Calculated properties

With DFT-LDA, we obtain for a film with its surfaces parallel to the (100) planes of BaRuIrAs2 (approximately 8 Å thick, with Cu on the outermost Ru sites) a density of states within about 0.2 eV of the Fermi level of 0.396 states/eV per atom.